Simulation summary

SmSbTe in P4/nmm was studied in r²SCAN+rVV10, where its 400–700 nm absorption cross section per volume of a sphere in water in the small-particle limit equals 14 μm²/μm³ and its 700–1350 nm absorption cross section per volume of a sphere in water in the small-particle limit equals 7.3 μm²/μm³.
Within DFT (r2SCAN), Ca2CoRh2Ir2B4 in Fmmm is found to have a 400–700 nm absorption cross section per volume of a sphere in water in the small-particle limit of 15 μm²/μm³ and a 700–1350 nm absorption cross section per volume of a sphere in water in the small-particle limit of 4.6 μm²/μm³.
YHfAg6 in Pmm2 was studied in DFT (r2SCAN), where its 400–700 nm absorption cross section per volume of a sphere in water in the small-particle limit equals 24 μm²/μm³ and its 700–1350 nm absorption cross section per volume of a sphere in water in the small-particle limit equals 6.1 μm²/μm³.
Within DFT (r2SCAN), BaCo2B2 in I4/mmm is found to have a 400–700 nm absorption cross section per volume of a sphere in water in the small-particle limit of 17 μm²/μm³ and a 700–1350 nm absorption cross section per volume of a sphere in water in the small-particle limit of 7.7 μm²/μm³.
Hf3GeCN in P-3m1 was studied in DFT (r2SCAN), where its 400–700 nm absorption cross section per volume of a sphere in water in the small-particle limit equals 17 μm²/μm³ and its 700–1350 nm absorption cross section per volume of a sphere in water in the small-particle limit equals 4.7 μm²/μm³.
Within DFT (r2SCAN), VNiRuGa in F-43m is found to have a 400–700 nm absorption cross section per volume of a sphere in water in the small-particle limit of 7.6 μm²/μm³ and a 700–1350 nm absorption cross section per volume of a sphere in water in the small-particle limit of 3.6 μm²/μm³.
VCo2Al3 in P4/mmm was studied in DFT (r2SCAN), where its 400–700 nm absorption cross section per volume of a sphere in water in the small-particle limit equals 15 μm²/μm³ and its 700–1350 nm absorption cross section per volume of a sphere in water in the small-particle limit equals 3.5 μm²/μm³.
Within DFT (r2SCAN), CuCo2S4 in Fd-3m is found to have a 400–700 nm absorption cross section per volume of a sphere in water in the small-particle limit of 15 μm²/μm³ and a 700–1350 nm absorption cross section per volume of a sphere in water in the small-particle limit of 4.7 μm²/μm³.
Within DFT (r2SCAN), Ni3Pt in P63/mmc is found to have a 400–700 nm absorption cross section per volume of a sphere in water in the small-particle limit of 15 μm²/μm³ and a 700–1350 nm absorption cross section per volume of a sphere in water in the small-particle limit of 3.3 μm²/μm³.
Within DFT (r2SCAN), Zr2Rh3Cd in P-3m1 is found to have a 400–700 nm absorption cross section per volume of a sphere in water in the small-particle limit of 12 μm²/μm³ and a 700–1350 nm absorption cross section per volume of a sphere in water in the small-particle limit of 6.4 μm²/μm³.
LaIrGa in Pnma was studied in DFT (r2SCAN), where its 400–700 nm absorption cross section per volume of a sphere in water in the small-particle limit equals 15 μm²/μm³ and its 700–1350 nm absorption cross section per volume of a sphere in water in the small-particle limit equals 5.0 μm²/μm³.
Hf3Rh2Au3 in P-62m was studied in DFT (r2SCAN), where its 400–700 nm absorption cross section per volume of a sphere in water in the small-particle limit equals 15 μm²/μm³ and its 700–1350 nm absorption cross section per volume of a sphere in water in the small-particle limit equals 5.1 μm²/μm³.
Within DFT (r2SCAN), Sc2SbN in P4/nmm is found to have a 400–700 nm absorption cross section per volume of a sphere in water in the small-particle limit of 12 μm²/μm³ and a 700–1350 nm absorption cross section per volume of a sphere in water in the small-particle limit of 5.3 μm²/μm³.
Sr5InAl5 in P-6m2 was studied in DFT (r2SCAN), where its 400–700 nm absorption cross section per volume of a sphere in water in the small-particle limit equals 20 μm²/μm³ and its 700–1350 nm absorption cross section per volume of a sphere in water in the small-particle limit equals 6.8 μm²/μm³.
Within DFT (r2SCAN), CaAu2Ga5 in Immm is found to have a 400–700 nm absorption cross section per volume of a sphere in water in the small-particle limit of 11 μm²/μm³ and a 700–1350 nm absorption cross section per volume of a sphere in water in the small-particle limit of 3.3 μm²/μm³.
Within DFT (r2SCAN), CaYNi8C2 in P6/mmm is found to have a 400–700 nm absorption cross section per volume of a sphere in water in the small-particle limit of 16 μm²/μm³ and a 700–1350 nm absorption cross section per volume of a sphere in water in the small-particle limit of 5.5 μm²/μm³.